r²SCAN+rVV10 predicts that Cs3US4 (Cmmm) has a centroid of the occupied S 3p PDOS (E_VBM = 0) of -1.56 eV.